At the PBEsol level, RhCu₄Ag₄ [I4/mmm] shows a volume of 14 Å^3/atom.
According to PET-OMAD-S (machine-learned potential), LiNbIrGa [F-43m] has a bulk modulus B0 of 165 GPa.
At the r²SCAN level, Na₄Y₂ScInS₈ [C2/m] (in the Na₄Y₂ScInSe₈ lattice) shows an electron effective mass of 0.31 m_0.
According to TASK, Nb₃WTi₂C₆ [C2/m] has a DOS within ~0.4 eV of EF of 0.315 states/eV per atom.
At the PET-OMat-S+D3(BJ) (machine-learned potential) level, Cs2NaInClF5 [I4mm] (remark: without LO-TO splitting) shows a top zone-centre optical mode of 432 1/cm.
At the rev-vdW-DF2 level, Ta2MoS2Se4 [P3m1] shows a formation enthalpy of -0.8 eV per atom.
According to PBEsol, Sr₂SnBi₂ [Immm] has a volume of 34 Å^3/atom.
According to GW (G0W0 from r2SCAN), Ag2ZnSc2S5 [Cm] has a theoretical Eg^dir of 2.845 eV.
According to PET-OMat-S (machine-learned potential), BaGe₃S₄ [Cmmm] has a bulk modulus B0 of 57 GPa.
At the r²SCAN level, La2CuN3 [Immm] shows a formation enthalpy of -0.9 eV per atom.
According to r²SCAN, MnFe₃B₄ [Pmm2] has a DOS within ~0.4 eV of EF of 0.420 states/eV per atom, a spin polarisation in the vicinity of the Fermi level of -33.05 % and a highest spin moment of any atom of 2.512 μB.
According to PET-OMat-S (machine-learned potential), FeNi₅ [Cmmm] (+1.5% uniaxial deformation along [001]) has a strain-induced change in total energy of 1.251 meV/atom and a uniaxial stress (tension positive) of 2.478 GPa.
At the PBEsol level, CoAg₈ [I4/mmm] shows a volume of 16 Å^3/atom.
At the r²SCAN level, NiPbH₆ [R-3m] (biaxial ε∥ = +1.2%, (10-10) plane) shows a strain-induced change in total energy of 0.540 meV/atom and a ⟨σ∥⟩ (tension positive) of 1.025 GPa.
At the r²SCAN level, FeNiAg2 [P4mm] (on the lattice of FeNiCu2) shows a magnetization M of 0.8 μB per atom.
At the rMS-RPBEl level, BaSrLaBiO6 [Cm] shows an optical absorption threshold at 10 per micron of 3.199 eV, a reflectance at 589 nm of 14.81 %, a refractive index at 589 nm of 2.251, an Im(ñ) at 589 nm of 0.000, a refractive index at 193 nm of 2.993 and an Im(ñ) at 193 nm of 1.162.